DFT results

Formula, Space group, Theory, Enthalpy of formation [eV atom⁻¹], lab value
rhombohedral Sn2S3 (tin sesquisulfide), R-3m, r2SCAN+rVV10, -0.45, Sn2S3 (Pnma): formation enthalpy = -63 kcal/mol (298 K)
rhombohedral CuNiO2, R-3m, DFT (r2SCAN), -0.94, -